Calculated properties

Task: estimate the PBEsol result for HfO2: polar orthorhombic HfO2 with 1 H added, in charge state +1, structure bc008b.
Answer: energy relative to the initial configuration -0.85 eV